Crystal; Symmetry; Functional; Shortest Na–X distance (X in the first shell) [Å]; Longest Na bond length in the first coordination shell [Å]
monoclinic KNN; Pm; r2SCAN; 2.487; 3.185
double perovskite NaLa2TaO6; -; HSE06; 2.329; 2.391